DFT results

compound  space group  method  calculated band gap E_g [eV]
Ca4Ag4BiSb3  Pm  PBEsol0  0.90